First-principles data

We ran r2SCAN on the recoil ejection of AlF from the surface of AlN(0001) with 75% of a monolayer of F, counted per top Al atom (kick along the outward normal to the group AlF as a whole with ligands that it shared with its neighbours, which has 3 Al-N, 1 Al-F and 1 F-Al bonds to the surface and whose Al lies 1.69 Å below the highest atom, 1.00 nm² cell at 0 K) and found that its average QTAIM charge of the Al atoms directly bonded to it before the impulse is 2.43 e, its average QTAIM charge of the F atoms directly bonded to it before the impulse is -0.90 e and its average QTAIM charge of the N atoms directly bonded to it before the impulse is -2.36 e.